crystal & case & method & remark & result \\
\hline
gaseous GaI2⁺ & cation of: gallium diiodide & ωB97M-V//ωB97X-D3(BJ) & - & ground-state spin multiplicity 1 \\
Ni single atom + V_S(top) in free-standing GaS monolayer & - & rev-vdW-DF2 on r²SCAN+rVV10 geometries & not checked against measurements; a trap on the path costs more to leave; from below, a trap on the path costs more to leave & barrier to pass through the sheet from where it lands (from above) 1.57 eV; barrier to pass through the sheet from where it lands (from below) 0.43 eV \\
reaction [Cu(NH$_{2}$OH)(H$_{2}$O)$_{5}$]²⁺ ⇌ [Cu(NH$_{2}$OH)(OH)(H$_{2}$O)$_{3}$]⁺ + H$_{2}$O + H⁺ in aqueous solution & ligand, in any protonation state: hydroxylamine & LC-ωPBE-D3(BJ)/SMD//B3LYP-D4 with no outer waters and a literature proton hydration energy & the same calculation in ωB97M-V/SMD missed its lab check; the method's mean absolute error on like measurements is 4.1 log units & pKa at 25 °C 3.6 \\
C dangling bond (backed by three Si, a C adatom on the hollow site) near the interface of SiO2 on the polar faces of 4H-SiC (model 4) & 0.4 Å into the amorphous SiO2 from interface 1, the Si face, (0001), of 4H-SiC against SiO2, Fermi level at the VBM of 4H-SiC, against H2 molecules & DFT (r2SCAN) & one site in one model; not checked against measurements & formation energy from the H-passivated site (charge +1) 2.44 eV; formation energy from the H-passivated site (charge 0) 2.26 eV; formation energy from the H-passivated site (charge -1) 3.95 eV \\